Simulation summary

PbCu₂O₂ (C2/c), temperature: 300 | r2SCAN+U | lattice thermal conductivity in its best direction at 300 K by the Boltzmann equation in r2SCAN+U: 3.66 W/(m K) | mean lattice thermal conductivity with one isotope of each element at 300 K by the Boltzmann equation in r2SCAN+U: 3.02 W/(m K) | share of the heat-carrying phonons' scattering that is by four-phonon collisions at 300 K by the Boltzmann equation in r2SCAN+U: 20.1 % | free path beyond which half of the heat is carried at 300 K by the Boltzmann equation in r2SCAN+U: 19.8 nm | lattice thermal conductivity along a at 300 K by the Boltzmann equation in r2SCAN+U: 3.53 W/(m K) | lattice thermal conductivity along b at 300 K by the Boltzmann equation in r2SCAN+U: 2.62 W/(m K)
LaCu2P2 (I4/mmm) | r2SCAN | net magnetic moment: 0.0 μB/atom
LiScRhSb (F-43m) | PBEsol | net magnetic moment: 0.0 μB/atom
BaPrAuS₃ (Cmcm) | r2SCAN+rVV10 | shear modulus: 27 GPa | Young's modulus: 69 GPa
orthorhombic platinum monogermanide | linear response in r2SCAN | electron-phonon coupling λ: 0.37
NaY₄BiTe₄ (R-3m) | r2SCAN | resistivity at 300 K of a square wire 8 nm wide in r2SCAN: 59.4 μΩ cm
BiVO4 (C2) | DD-r2SCANH with spin-orbit coupling | excess of the least direct gap over the band gap by DD-r2SCANH: 0.19 eV
Co₃BeSi₄ (I-4m2) | PBEsol | bulk modulus: 199 GPa
NaNbO₂ (P6₃/mmc), temperature: 300 | Boltzmann equation in the hybrid HSE06 | mean lattice thermal conductivity at 300 K by the Boltzmann equation in HSE06: 31.80 W/(m K) | lattice thermal conductivity in HSE06 at 300 K in the worst direction: 8.41 W/(m K) | ratio of the lattice thermal conductivity in HSE06 at 300 K in the best direction to that in the worst: 5.2 | mean width of the phonons, as a share of their frequency, in HSE06 at 300 K: 0.9 % | share of the lattice thermal conductivity that is tunnelling between modes at 300 K by the Boltzmann equation in HSE06: 0.41 %
KMgAs (P4/nmm), temperature: 300 | r2SCAN | lattice thermal conductivity along c at 300 K by the Boltzmann equation in r2SCAN: 1.92 W/(m K)
PbTi₂SnO₆ (R3m) | r2SCAN | formation energy: -2.5 eV/atom
TlCu₂VTe₄ (Cc), temperature: 600, bands: hse06, carriers: holes, doping: 19 | AMSET without the carriers' screening of phonons (r2SCAN's bands fitted to HSE06's, with spin-orbit coupling) | mobility of holes at 600 K by AMSET: 10 cm²/(V s) | mobility of holes at 600 K by AMSET along the second-best axis: 12 cm²/(V s) | share of polar phonons in the pure crystal's scattering of holes at 600 K: 96 % | rate at which polar phonons scatter holes in the pure crystal at 600 K: 184.8 per ps | mobility with 10¹⁹ holes per cm³ at 600 K by AMSET: 9 cm²/(V s) | conductivity with 10¹⁹ holes per cm³ at 600 K by AMSET: 15 S/cm